| compound | space group | method | calculated band gap E$_g$ [eV] |
|---|---|---|---|
| Cu$_2$Ca$_2$AsSb | Pmma | PBEsol | 0.0 |